Computed values

Be₄Pt₄Ca (I4/mmm) by r²SCAN -> mass per unit volume 11.44 g cm⁻³, energy above the convex hull of competing phases 81 meV per atom, atomisation energy per atom 5.20 eV/atom, DOS(EF) 0.27 per eV per atom
Ni₄UP₂ (P4₂/mnm) by r²SCAN -> theoretical bandgap energy 0.00 eV
1T-zirconium disulfide by r²SCAN -> magnetic moment 0.00 μ_B/atom
Mn2ScMoO6 (R3) by r2SCAN+U -> magnetic moment 0.10 μ_B/atom
AgSb (P6₃/mmc) by r²SCAN -> magnetic moment 0.00 μ_B/atom
Ga₂TlF₇ (I4/mmm) by r²SCAN -> magnetic moment 0.00 μ_B/atom
LiCo2O3 (Immm) by r²SCAN -> ΔEf -1.44 eV/atom
SrHfO₃ (strontium hafnate) (Im3̄) by HSE06 -> theoretical bandgap energy 5.56 eV; vs experiment: SrHfO3 (cubic perovskite, Pm-3m): band gap 6.1 eV